Computed values

[r²SCAN molecular dynamics] silica, Si PKA, α-quartz structure, bonded to 4 O, 180-atom cell at 0 K, kicked along [-0.41 0.18 0.24 -1], 51° from pointing at a bonded neighbour, on a line that passes 1.2 Å from the O atom 1.1 Å ahead, one trajectory after a recoil of 32.6 eV: time of maximum E_pot = 45.0 fs, displacement of the primary knock-on atom from its lattice site at maximum potential energy = 3.47 Å, minimum O–O distance reached in the cell = 2.13 Å, shortest O-Si interatomic distance in the supercell during the trajectory = 1.34 Å, minimum Si–Si distance reached in the cell = 2.32 Å